Q: What does RPBE on r²SCAN geometries give for vanadium substituting for Ti in TiN (space group Fm-3m)?
A: The magnetic moment of V is 0.91 μB.